compound; symmetry; case; theory; remark; result
Cu2BeSiS3Se; Cm; -; hybrid DFT (HSE06); -; theoretical direct band gap 2.542 eV
AgF2H; P6_3/mmc; +3% shear strain between [1-100] and [0001]; DFT (LDA); -; theoretical direct band gap 1.277 eV
AgZnAsO4; I-4; -; r2SCAN+D3(BJ)-ATM; without LO-TO splitting; highest phonon wavenumber at q = 0 (without LO–TO splitting) 831 cm⁻¹
RhIn2; P4/mmm; -; hybrid DFT (HSE06); -; ⟨v_F⟩ 9.000 10⁵ m/s